Simulation summary

LC-ωPBE run on Fr4Zn2Cd2SbAs3 [Imm2] finished: E_mix (ref. Fr2ZnCdAs2 and Fr2ZnCdSb2, both P-6m2) = 31.93 meV atom⁻¹